- second transition state in the aqueous oxidation of the Ge-Ge bond of GeHF2-GeH3 (a cluster model of germanium) by H2O2, 3 further explicit waters, etchant at 1 mol/L, multistep oxidation; at this point: Ge-O forms, Ge-Ge breaks, O-O breaks and H transfer: ωB97M-V/SMD//B3LYP-D4 Ge-Ge Wiberg bond order (bond to the leaving group) 0.71, IAO-derived charge of the germanium center 1.21 e, IAO atomic charge on the departing Ge atom 0.32 e